r2SCAN gives Zr5Nb (Cmmm) an average Bader volume of Zr of 21.7 Å3 and an average Bader volume of Nb of 25.5 Å3.
r2SCAN gives V12NiAl3 (Pmmm) an average Bader volume of V of 12.8 Å3, an average Bader volume of Ni of 16.1 Å3 and an average Bader volume of Al of 14.4 Å3.
r2SCAN predicts that BaCuIn4 (Pmma) has an average Bader volume of Ba of 30.1 Å3, an average Bader volume of Cu of 17.6 Å3 and an average Bader volume of In of 28.0 Å3.
r2SCAN gives Y2Pd3Ga5 (Cmc2_1) an average Bader volume of Y of 15.2 Å3, an average Bader volume of Pd of 21.5 Å3 and an average Bader volume of Ga of 16.9 Å3.
r²SCAN+rVV10 predicts that Ba2CaNpS6 (P21/c) has an average Bader volume of Ba of 27.2 Å3, an average Bader volume of Ca of 12.9 Å3, an average Bader volume of Np of 16.9 Å3 and an average Bader volume of S of 31.0 Å3.
r2SCAN gives CaNiPd (Imma) an average Bader volume of Ca of 13.0 Å3, an average Bader volume of Ni of 16.4 Å3 and an average Bader volume of Pd of 21.4 Å3.
r2SCAN predicts that NaLiPbO3 (C2/m) has an average Bader volume of Na of 7.8 Å3, an average Bader volume of Li of 3.5 Å3, an average Bader volume of Pb of 13.8 Å3 and an average Bader volume of O of 15.7 Å3.
r2SCAN predicts that Ca2Cu2As3 (Cmcm) has an average Bader volume of Ca of 13.8 Å3, an average Bader volume of Cu of 14.2 Å3 and an average Bader volume of As of 27.7 Å3.
r2SCAN gives CoGeSe (P21) an average Bader volume of Ge of 16.4 Å3, an average Bader volume of Co of 11.5 Å3 and an average Bader volume of Se of 19.4 Å3.
r2SCAN predicts that La2Si (P-62m) has an average Bader volume of La of 27.4 Å3 and an average Bader volume of Si of 33.5 Å3.
r2SCAN predicts that TiVCAs (P-3m1) has an average Bader volume of Ti of 8.9 Å3, an average Bader volume of V of 8.7 Å3, an average Bader volume of C of 12.5 Å3 and an average Bader volume of As of 19.8 Å3.
r²SCAN+rVV10 predicts that Pd4SnTe5 (C2/m) has an average Bader volume of Pd of 18.8 Å3, an average Bader volume of Sn of 18.6 Å3 and an average Bader volume of Te of 31.1 Å3.
r²SCAN+rVV10 gives Sr2MgAg3Bi4 (P-4m2) an average Bader volume of Sr of 22.4 Å3, an average Bader volume of Mg of 8.2 Å3, an average Bader volume of Ag of 25.3 Å3 and an average Bader volume of Bi of 38.8 Å3.
r2SCAN gives LaAg2F6 (C2/m) an average Bader volume of Ag of 18.8 Å3, an average Bader volume of La of 18.4 Å3 and an average Bader volume of F of 15.6 Å3.
r2SCAN gives V3Se2S2 (C2/m) an average Bader volume of V of 10.2 Å3, an average Bader volume of Se of 25.1 Å3 and an average Bader volume of S of 23.3 Å3.
r2SCAN gives La4Cu3Au (Pmm2) an average Bader volume of La of 25.7 Å3, an average Bader volume of Cu of 24.3 Å3 and an average Bader volume of Au of 30.8 Å3.